According to r²SCAN, Ca2NbNi3As4 (P-4m2) has a Drude plasma energy ħΩ_p of 3.06 eV, a Fermi-surface rms average of v_F of 3.48 ×10⁵ m/s, a product of resistivity and mean free path of 20.3 ×10⁻¹⁶ Ω m², a min. plasma freq. of 1.63 eV, a largest intraband plasma frequency of 3.56 eV and a ρ × λ (best axis) of 15.4 ×10⁻¹⁶ Ω m².